Simulation summary

Ba$_{3}$CdTa$_{2}$O$_{9}$ (P-3m1, trigonal), +1.5% isotropic strain within the (0001) plane
functional: DFT-PBE
hole mass (harmonic mean over directions): 1.436 m_e
energy relative to the unstrained cell: 4.692 meV/atom
mean in-plane stress, positive in tension: 3.463 GPa

Al5PAs3Sb (Cm)
functional: LAK
hole mass (harmonic mean over directions): 0.373 m_e

cubic BaZrO3 (Pm-3m), +1.5% biaxial strain in the (001) plane
functional: DFT-r2SCAN
remark: doubtful
hole mass (harmonic mean over directions): 1.259 m_e

Si$_{3}$N$_{2}$O$_{3}$ (Cmc2$_{1}$, orthorhombic)
functional: DFT (LDA)
remark: doubtful
hole mass (harmonic mean over directions): 1.567 m_e

LaY$_{2}$LuO$_{6}$ (Cm, monoclinic), -0.75% isotropic strain within the (100) plane
functional: DFT-PBE
remark: doubtful
hole mass (harmonic mean over directions): 3.663 m_e

WMoSe$_{3}$Te (P3m1, trigonal)
functional: PBE+D3(BJ)
hole mass (harmonic mean over directions): 1.078 m_e

NaLaZr$_{2}$O$_{6}$ (Pmma, orthorhombic), Pmma ordered phase, 67% dissimilar pairs
functional: DFT-r2SCAN
hole mass (harmonic mean over directions): 1.845 m_e
energy relative to the Imm2 order: -10.15 meV/atom

Hf$_{3}$Si$_{3}$N$_{8}$ (Pm, monoclinic)
functional: DFT-PBE
remark: doubtful
hole mass (harmonic mean over directions): 1.783 m_e

NiBrI (R3m, rhombohedral)
functional: DFT-PBE
hole mass (harmonic mean over directions): 0.692 m_e
largest spin moment on one atom: 1.252 μB

ZrGeO$_{4}$ (I-4m2, tetragonal), P = 4 GPa
functional: DFT-r2SCAN
hole mass (harmonic mean over directions): 4.800 m_e

Mg$_{2}$CdZn$_{2}$O$_{5}$ (R3m, rhombohedral), uniaxially strained by -2% along [11-20]
functional: DFT (LDA)
hole mass (harmonic mean over directions): 0.900 m_e

Si3CO8 (C2)
functional: DFT-r2SCAN
hole mass (harmonic mean over directions): 2.224 m_e

MgZnSnO$_{4}$ (Imma, orthorhombic)
functional: DFT-PBEsol
remark: doubtful
hole mass (harmonic mean over directions): 1.548 m_e

LiBaBi (P-6m2)
functional: DFT (LDA)
hole mass (harmonic mean over directions): 0.073 m_e

Mg$_{4}$HfSnO$_{8}$ (C2/m, monoclinic)
functional: DFT-r2SCAN
remark: doubtful
hole mass (harmonic mean over directions): 2.162 m_e

ZnSiN$_{2}$ (R3m, rhombohedral)
functional: DFT-PBEsol
hole mass (harmonic mean over directions): 0.564 m_e